First-principles data

Calculations on a single interstitial Pt atom in a-HfO$_2$ (net charge -1, mean of per-cell minimum-energy sites) with r2SCAN (remark: this method missed its lab check; a learned potential made the glass) yield a nearest-neighbor distance of Pt of 2.17 Å.